Calculated properties

r²SCAN+rVV10 run on BaBiSn [Immm, no. 71] finished: heat of formation = -0.7 eV per atom
DFT (r2SCAN) run on Fe₆La₂Si₆Sr [I4/mmm, no. 139] finished: net magnetic moment μ = 0.0 μB/atom
r²SCAN+rVV10 run on Br₄Cl₃Nb₃Se [P3m1, no. 156] finished: hole effective mass in the ab plane = 8.0 m₀, hole eff. mass (c direction) = 9.5 m₀
r²SCAN+rVV10 run on Ac₃K₄NpTe₈ [R-3m, no. 166] finished: average volume of potassium atoms by Bader partitioning = 22.8 Å^3, average volume of actinium atoms by Bader partitioning = 27.6 Å^3, average volume of neptunium atoms by Bader partitioning = 24.9 Å^3, average volume of tellurium atoms by Bader partitioning = 54.7 Å^3
r²SCAN+rVV10 run on P₄SiSr₄ [P-43n, no. 218] finished: Si–P nearest-neighbor distance = 2.27 angstrom, Sr–P nearest-neighbor distance = 3.09 angstrom
DFT (r2SCAN) run on AuSiY [P6₃/mmc, no. 194] finished: free-carrier plasma energy without interband screening = 3.64 eV, minimum unscreened plasma energy over polarizations = 3.30 eV, lowest plasmon frequency = 14.35 eV, Q_LSP (−ε′/ε″) at 633 nm = 0.46, αs (opaque sample) = 48 %, daylight transmission at 10 nm thickness = 41 %
DFT (r2SCAN) run on Au₃Pd₇Zn₂ [Fmmm, no. 69] finished: intensity reflection coefficient at 450 nm = 53 %, intensity reflection coefficient at 550 nm = 58 %, intensity reflection coefficient at 633 nm = 62 %, intensity reflection coefficient at 650 nm = 62 %
DFT (r2SCAN) run on Ba₂In₆Sn₃ [P-62m, no. 189] (remark: elastically unstable) finished: mass density = 6.30 g/cm^3